DFT results

At the r2SCAN level, rhombohedral Sc7BCl12 (space group No. 146) shows an elastic constant (C15) of -1.7 GPa.